Simulation summary

r²SCAN gives intermetallic Ti2Mn3Ru (P6_3/mmc, no. 194) a volume of 14.1 Å³/atom.

r²SCAN gives intermetallic TiW2Mn (F-43m, no. 216) a volume of 14.9 Å³/atom.

r²SCAN predicts that intermetallic ScHf5Co6 (Cmmm, no. 65) has a volume of 15.8 Å³/atom.

r²SCAN predicts that potassium lithium plutonium oxide (K2LiPu3O12) (R-3m, no. 166) has a volume of 16.5 Å³/atom.